{"compound": "second transition state in the aqueous cleavage of the Al-O bond of Al(OH)2(H2O)-OAl(OH)2(H2O) (a cluster model of Al2O3) by oxalic acid", "system": "3 further explicit waters, etchant at 1 mol/L, a path on which the metal first binds the new group; at this point: Al-O forms", "method": "B3LYP-D4/C-PCM", "length of the Al–O bond to the leaving group [angstrom]": 1.788, "imag. freq. (abs. value) [1/cm]": 46, "length of the forming Al–O bond [angstrom]": 3.016, "∠(incoming group···central atom–leaving group) [degrees]": 61}
{"compound": "reaction H2* → 2 H* on Si-terminated MnP-type RhSi(011) (axes b < a < c) precovered with 8.8 Cl per nm²", "system": "1.58 nm² cell", "method": "optB88-vdW//rev-vdW-DF2", "remark": "the same calculation in rev-vdW-DF2 missed its lab check on clean surfaces' barriers", "ETS − EIS, with the adsorbed reactant as initial state [eV]": 0.16, "ETS − E(separately adsorbed products) [eV]": 0.63, "TS energy vs. gas-phase reactant [eV]": 0.06}
{"compound": "substitutional beryllium on an titanium site in a-Ti38B25N37", "system": "mean over sites", "method": "DFT (r2SCAN)", "remark": "not checked against measurements; a learned potential made the glass", "E_sub (vs. bulk Be and bulk Ti) [eV]": 1.82}
{"compound": "NH2/NH-terminated β-Si3N4(0001) (6.0 NH2 nm⁻², 6.0 NH nm⁻²)", "system": "band of the symmetric C-H stretch of CH3 bonded to O (2 modes per cell) at the reacting site after the step N-H* + SiPh(OMe)3 → N-SiPh(OMe)2* + MeOH, 1.5 nm² cell", "method": "r²SCAN+rVV10", "remark": "such values missed their lab check in r2SCAN+rVV10; the product may have lower forms", "intensity-weighted average harmonic wavenumber [1/cm]": 2982, "0→1 transition wavenumber (Morse oscillator estimate) [1/cm]": 2850, "harmonic band position after H → D exchange [1/cm]": 2136}
{"compound": "monoclinic Ga2O3", "system": "molybdenum substitutional on gallium (MoGa), tetrahedral Ga site, charge +1, 2 unpaired electrons, no free-carrier scattering, averaged over directions", "method": "HSE06 (partly with r²SCAN force constants) + T-matrix and Boltzmann transport", "remark": "the same calculation in r2SCAN missed its lab check on dopants that give free carriers; the defect's scattering is probably a little low; leaves out scattering by the defect's spin or reorientation", "defect concentration at which κ_latt(300 K) is 10% below its defect-free value [per cm³]": 1.7e+19, "defect concentration at which κ_latt(300 K) is 50% below its defect-free value [per cm³]": 4.5e+20}
{"compound": "hexagonal La2O3", "space_group": "P-3m1", "system": "Sb on La's site, charge +1, spin 1/2, about C3v symmetry, nucleus: La with 7 O at 2.34 to 2.66 Å, 3.65 Å from the atom with the most spin, mean of 3 alike", "method": "PBEsol on HSE06 geometries", "remark": "this charge is never the stable one", "N↑ − N↓ in the atom's Voronoi cell [electrons]": 0.003}
{"compound": "CdTe", "space_group": "F-43m", "system": "in shear on (110) along [1-10], other stresses relaxed", "method": "DFT (r2SCAN)", "shear-induced dilatation at 21% shear strain [%]": -1.6, "shear-induced dilatation at 24.5% shear strain [%]": -2.2, "shear-induced dilatation at 28% shear strain [%]": -3.0, "shear-induced dilatation at 31.5% shear strain [%]": -3.9, "shear-induced dilatation at 35% shear strain [%]": -5.0, "shear-induced dilatation at 38.5% shear strain [%]": -6.1}
{"compound": "CuAl2", "space_group": "I4/mcm", "system": "palladium atoms randomly occupying copper lattice sites, 2.9 per 100 lattice sites, or 9% of the Cu sites", "method": "r²SCAN on PBEsol geometries", "rough proportion of the projected density of states (PDOS) at the Fermi energy due to copper [%]": 49, "rough proportion of the projected density of states (PDOS) at the Fermi energy due to aluminum [%]": 44, "rough proportion of the projected density of states (PDOS) at the Fermi energy due to palladium [%]": 8}